Computed values

Q: What does DFT (r2SCAN) give for Sc8CoAl2 intermetallic (No. 71)?
A: The on-site magnetic moment m_Co is -0.67 μB and the on-site magnetic moment m_Al is -0.05 μB.